Calculated properties

Compound	Space group	Case	Theory	Remark	Result
amorphous multicomponent oxide with In, Ga and Zn cations in a mole ratio of 2:1:1	-	O atom (bonded to 4 In; 2.78 Å from the defect) at interstitial H (charge +1; as a hydroxyl; nearest metals Zn at 2.5 Å, In at 2.5 Å, In at 2.6 Å, Ga at 2.7 Å and In at 3.1 Å)	HSE06 on r2SCAN geometries	such values missed their lab check; a learned potential made the glass	quadrupole coupling C_Q of ¹⁷O -2.07 MHz
LiTl	Pm-3m	-	PBEsol + Boltzmann transport with electron-phonon scattering	the same calculation in r2SCAN missed its lab check on Hall coefficients for a constant mean free path; may not be converged; the phonons aren't converged	ordinary weak-field Hall coefficient at 295 K (negative if electron-like) -0.061 ×10⁻¹⁰ m³/C; phonon-limited Hall mobility at 295 K 0.58 cm²/(V s)
Si-alloyed polar Pca2₁ Hf0.5Zr0.5O2 with Si on 6.25% of cation sites	-	(001) film at -2% biaxial strain, one quasi-random Hf15Zr15Si2O64 cell, lowest unconstrained path found for polarization reversal in 32 formula units	PBEsol	not checked against measurements; the path passes a structure below both polar states	switching barrier 9.4 meV per formula unit
oxygen interstitial defect in amorphous In-Ga-Zn oxide of metal composition In:Ga:Zn = 1:4:1	-	at a site where it rests at charge 0 as a peroxide ion, with O bonded to In at 2.19 Å, In at 2.19 Å, and O bonded to Ga at 1.87 Å, In at 2.27 Å	HSE06	a learned potential made the glass; not checked against measurements, and a related check on crystals missed; a single hole may be bound too weakly; one site in one model; includes a lasting rearrangement of the glass; a lower form of another sort isn't counted	transition level below conduction band (0/-1) 0.98 eV; transition level below conduction band (-1/-2) 1.81 eV; transition level above valence band (0/-1) 1.84 eV; transition level above valence band (-1/-2) 1.00 eV
a free-standing (100) film of 4 cation layers cut from polar orthorhombic (Pca21) Hf0.5Zr0.5O2	-	polar axis c, Hf and Zr in alternate planes, bare	r2SCAN+rVV10	not checked against measurements; it may have no barrier to the lower form; only metastable; the k-mesh can miss a band edge	electron affinity (from the bulk band edge, polarization's positive face) 3.29 eV; electron affinity (from the bulk band edge, polarization's negative face) 3.34 eV
α-quartz SiO2(0001) with 9.7 geminal silanols per nm²	-	ordered monolayer of the silanetriol C8H20O3Si (O-H* + R-Si(OH)3 → O-Si(OH)2R* + H2O, R = octyl), 3.25 molecules per nm², 2 per cell	r2SCAN+rVV10 on rev-vdW-DF2 geometries	this kind of calculation missed its lab check; such changes were mostly too negative; the silanes aren't cross-linked	change in work function on coating (the step in the vacuum level, with no band bending) -0.38 eV
gas-phase reaction CHCCHCCF2 → CHCCHCCF + F	-	-	r2SCAN-D4//PBE0-D3(BJ)	not checked against measurements	reaction enthalpy at 298 K 445.3 kJ/mol
atomic fluorine incorporated interstitially just below the (111)-oriented Cu surface	-	2.0 F atoms/nm², most stable site up to 2.15 Å deep	rev-vdW-DF2	-	vibrational frequency of F in the fixed host (lowest of three modes) 266 cm⁻¹; vibrational frequency of F in the fixed host (middle of three modes) 273 cm⁻¹; vibrational frequency of F in the fixed host (highest of three modes) 319 cm⁻¹
HfO2(001) (monoclinic, hydroxylated, bridging OH at 7.6 nm⁻²)	-	C atom (in C6H16HfN2; bonded to 3 H and N; one of 2 alike) of the adsorbed product of the step O-H* + O-Hf(NEtMe)3* → (O)2Hf(NEtMe)2* + HNEtMe (earlier: Hf(NEtMe)4 binds at O-H and loses NEtMe as HNEtMe), coverage 0.95 per nm²	r2SCAN ΔSCF on r2SCAN+rVV10 geometries	not checked against measurements; the product may have lower forms	core-level C 1s binding-energy shift (relative to C bonded to 3 H and N in gaseous Hf(NEtMe)4) -0.30 eV; initial-state part of the C 1s shift (relative to C bonded to 3 H and N in gaseous Hf(NEtMe)4) 0.73 eV; final-state (screening) part of the C 1s shift (relative to C bonded to 3 H and N in gaseous Hf(NEtMe)4) -1.03 eV
gas-phase reaction MoO2I2 → MoOI2 + O	-	-	a collision-limit estimate on PBE0-D3(BJ) with Lindemann falloff	not checked against measurements	log10 of an upper bound on the rate constant in s⁻¹ (300 °C, in 100 Pa of N2) -34.0
gas-phase ion-pair formation e⁻ + GeMe3(NH2) → GeMe2(NH2)⁺ + CH3⁻ + e⁻	-	-	r2SCAN-D4//ωB97X-D3(BJ)	not checked against measurements	thermochemical threshold energy at 0 K 9.20 eV
W2CoB2	Immm	-	TASK	not checked against measurements	product ρλ of resistivity and mean free path (constant mean free path, along a) 10.1 ×10⁻¹⁶ Ω m²; product ρλ of resistivity and mean free path (constant mean free path, along b) 8.53 ×10⁻¹⁶ Ω m²; product ρλ of resistivity and mean free path (constant mean free path, along c) 15.0 ×10⁻¹⁶ Ω m²; product ρλ of resistivity and mean free path (constant mean free path, averaged over directions) 10.6 ×10⁻¹⁶ Ω m²
w-AlN:In with In at 8.33% of cation sites	-	(0001) film at -1% biaxial strain, one quasi-random Al44In4N48 cell, single domain	r2SCAN	not checked against measurements	elastic constant C11 402 GPa; elastic constant C12 149 GPa; elastic constant C13 107 GPa; elastic constant C33 398 GPa; elastic constant C44 110 GPa
amorphous In-Ga-Zn oxide (In:Ga:Zn = 2:3:1)	-	O atom (bonded to 2 In, 1 Ga and 1 Zn; 2.92 Å from the defect) at interstitial H (charge -1; as a hydroxyl; nearest metals Zn at 2.4 Å, In at 2.5 Å, In at 2.5 Å, In at 2.6 Å and In at 2.9 Å)	HSE06 on r2SCAN geometries	such values missed their lab check; a learned potential made the glass; metals trap two of the electrons, and in HSE06 such forms are almost never as stable as charge +1; includes a lasting rearrangement of the glass	quadrupole coupling C_Q of ¹⁷O 1.88 MHz
gaseous cyclopentanone	-	-	r2SCAN-D4//ωB97X-D3(BJ)	this method's mean absolute error is over its lab check's limit	vertical ionization energy 8.99 eV
sp²-bonded amorphous phase of BN	-	one Kr atom, at one cell's bottleneck, in a ring of 9 B and 9 N atoms, centred 2.07 Å from the nearest atom of the undisturbed glass, closest contact Kr to N 2.60 Å, at the transition state	r2SCAN+rVV10	the glass is a bond-switching model; bonds of the glass change	harmonic wavenumber of the guest with the glass held still (highest mode) 200 cm-1; harmonic wavenumber of the guest with the glass held still (2nd highest mode) 110 cm-1
amorphous multicomponent oxide with In, Ga and Zn cations in a mole ratio of 1:3:6	-	In atom (bonded to 6 O at 2.08 to 2.35 Å), defect-free, quenched sample 1	LAK on r2SCAN geometries	such values missed their lab check, which had only other elements; a learned potential made the glass	quadrupole coupling C_Q of ¹¹⁵In -101 MHz
an extra Li atom in fluorosilicate glass (SiOF) with 7% F	-	Fermi level at mid-gap	r2SCAN+rVV10 on r2SCAN geometries	not checked against measurements; the glass is a bond-switching model	most stable charge state 1 e
amorphous In-Zn oxide (In:Zn = 5:1)	-	In atom (bonded to 5 O; to 6 O without the defect; 3.72 Å from the defect) at an O vacancy (charge +2; the missing O was bonded to 4 In; nearest metals In at 2.3 Å, In at 2.5 Å, In at 2.6 Å, In at 2.7 Å and Zn at 3.2 Å)	HSE06 on r2SCAN geometries	such values missed their lab check, which had only other elements; a learned potential made the glass; the sign means little, as η is near 1	quadrupole coupling C_Q of ¹¹⁵In -173 MHz
Mo(cyclo[CCHCHCHCH])Cp adsorbed on Mo(321)	-	-	optB88-vdW//rev-vdW-DF2	the same calculation in rev-vdW-DF2 missed its lab check	formation energy (against Mo(s), CH4(g) and H2(g)) 7.69 eV
amorphous multicomponent oxide with In, Ga and Zn cations in a mole ratio of 1:1:2	-	O atom (bonded to 1 In and 3 Zn; 3.24 Å from the defect) at interstitial H (charge +1; as a hydroxyl; nearest metals Zn at 2.2 Å, Zn at 2.5 Å, Zn at 2.5 Å, In at 2.7 Å and Zn at 3.1 Å)	LAK on r2SCAN geometries	such values missed their lab check; a learned potential made the glass	quadrupole coupling C_Q of ¹⁷O 0.86 MHz
AlCpCl2 adsorbed on Al-terminated θ-CuAl2(001)	-	-	rev-vdW-DF2	this method missed its lab check	adsorption energy (negative if bound) -1.75 eV; formation energy (against Al(s), CH4(g), HCl(g) and H2(g)) 1.91 eV
decomposition of the PH adsorbate to H and P adatoms on mixed Ni/Si-terminated NiSi(111)	-	-	rev-vdW-DF2	this method missed its lab check	activation barrier from the adsorbed reactant 0.19 eV
bixbyite indium sesquioxide	Ia-3	substitutional lanthanum on the indium site (LaIn), on the 24d site with 6 O neighbours at a mean 2.19 Å	r2SCAN	-	unpaired electrons (charge +2) 0.0; unpaired electrons (charge +1) 1; unpaired electrons (charge 0) 0.0
iridium (Ir)	Fm-3m	vacancy-assisted lithium migration, on Ir's site, paired with a vacancy of Ir	r2SCAN	-	Bader charge of Li (in the lowest state) 0.85 e; magnetic moment of Li (in the lowest state) 0.0 μB; relaxation volume (in the lowest state) -7.8 Å³; shortest Li-Ir distance (in the lowest state) 2.70 Å
C_O in the TiN(001)/m-HfO2(010)/TiN(001) stack	-	9.3 Å from the electrode's outer plane at interface 1, in the monoclinic HfO2, at a site bonded to 3 Hf, 9.4×10¹³ per cm²	HSE06	one site in one model; includes a wider rearrangement of the stack; a lone defect's would differ; not checked against measurements	formation energy at the electrode's Fermi level (against graphite and O2 molecules) 6.80 eV
gaseous SiH3N(C(CH3)(NCH3))(CH3)	-	10 Pa in 100 Pa of N2	unimolecular rate theory on ωB97M(2)//PBE0-D3(BJ)	the same calculation in ωB97M-V missed its lab check on main-group rates; faster routes may be missing	log10 of an upper bound on the total one-step unimolecular decomposition rate in s⁻¹ (100 °C) -20.2; log10 of an upper bound on the total one-step unimolecular decomposition rate in s⁻¹ (200 °C) -12.1; log10 of an upper bound on the total one-step unimolecular decomposition rate in s⁻¹ (300 °C) -6.8; log10 of an upper bound on the total one-step unimolecular decomposition rate in s⁻¹ (400 °C) -3.0; temperature at which an upper bound on the total one-step unimolecular decomposition rate reaches 0.01 s⁻¹ 435 °C
an isolated pair of neutral Zr and Ag atoms	-	lowest electronic state found, classical scattering by the repulsive part of the potential, Ag striking Zr at rest, by laboratory energy	scalar-relativistic r2SCAN	not checked against measurements	nuclear stopping cross section (at 218 eV) 519 eV Å²; nuclear stopping cross section (at 655 eV) 1010 eV Å²; nuclear stopping cross section (at 2182 eV) 1940 eV Å²; nuclear stopping cross section (at 6547 eV) 3110 eV Å²
amorphous HfOF2	-	reaction Hf(CH3)3* + F* → Hf vacancy + HfF(CH3)3(g) at a top Hf atom (originally bonded to 6 F), 1.39 nm² cell	RPBE//r2SCAN+rVV10	not checked against measurements; one site of one small amorphous model	desorption energy of the etch product -0.16 eV
gas-phase dissociative electron attachment e⁻ + TiCl3(OMe) → TiCl2(OMe) + Cl⁻	-	-	CCSD(T)//ωB97X-D3(BJ)	not checked against measurements; some of this molecule's thresholds have a large triples correction	thermochemical threshold energy at 0 K 0.58 eV
gaseous InMe3⁺	-	doublet, cation of: trimethylindium (TMIn)	ωB97X-D3(BJ)	-	zero-point energy 2.857 eV
4H-SiC	P63mc	interstitial O next to interstitial O, 4H polytype, charge +1, spin 1/2, about Cs symmetry, nucleus: O with 1 C at 1.39 Å and 2 Si at 1.70 to 1.71 Å, part of the defect, 1.39 Å from the atom with the most spin	HSE06	this charge is never the stable one	net p spin on the atom (in its PAW sphere) 0.013 electrons